Simulation summary

DFT-r2SCAN run on Nb₁₄VMo (space group P4/mmm) finished: log moment slope with log volume = 2.40, hydrostatic bulk modulus = 174 GPa
DFT-r2SCAN run on ScCrIr₄Ga₂ (space group P4/mmm) finished: log moment slope with log volume = 0.79, hydrostatic bulk modulus = 228 GPa
DFT-r2SCAN run on CrFe (space group Cmme) finished: log moment slope with log volume = 1.18, hydrostatic bulk modulus = 216 GPa
DFT-r2SCAN run on Ba₃Sr₂InAl₅ (space group P6̄m2) finished: log moment slope with log volume = 5.43, hydrostatic bulk modulus = 31.0 GPa